When the (12-32) surface of BiPt2P7F24 (R3m) is calculated with r2SCAN+rVV10, the surface energy is 0.13 J/m2.
We ran r2SCAN+rVV10 on the (021) surface of MnIn22SiAs8Se24 (Cm) (remark: perhaps lowered by a distortion) and found that its surface energy is 0.60 J/m2.
We ran r²SCAN on rhombohedral ScNi$_{3}$ (01-18) (R-3m) and found that its surface energy is 2.15 J/m2.
When orthorhombic CuMg$_{3}$AlTe$_{5}$ (011) (C222) is calculated with r2SCAN+rVV10, the surface energy is 0.48 J/m2.